DFT results

formula	symmetry	system	functional	remark	result
MoPd4	R-3m	(10-11) surface, 7.1 Å film	DFT-PBEsol	doubtful	electronic DOS in a window of about ±0.2 eV centered on the Fermi energy 1.481 states/eV per atom
Ca<sub>4</sub>LaSe<sub>5</sub>	-	(001) surface slab, approximately 15 Å thick, {100} in cubic notation, with magnesium replacing the outermost calcium	DFT (r2SCAN)	-	electronic DOS in a window of about ±0.2 eV centered on the Fermi energy 0.182 states/eV per atom
Ta2NbC3	Cmcm	(001) surface, 4.4 Å film	DFT (LDA)	-	electronic DOS in a window of about ±0.2 eV centered on the Fermi energy 0.350 states/eV per atom
MoSn4S10	C2/m	sheet, 1 layer	r²SCAN+rVV10	-	electronic DOS in a window of about ±0.2 eV centered on the Fermi energy 0.161 states/eV per atom; spin polarization around the Fermi energy 99.78 %; maximum spin magnetic moment on a single atom 1.455 Bohr magnetons